First-principles data

When neutral V_Zr in Ta₂ZrC₃ (space group Immm, #71) (30-atom supercell) is calculated with DFT (PBEsol), the average DOS within approximately ±0.4 eV of the Fermi level is 0.255 states/eV per atom. When HfCaBr₆ (space group Pmma, #51) is calculated with SevenNet-0+D3(BJ) (machine-learned potential), the bulk modulus is 24 GPa.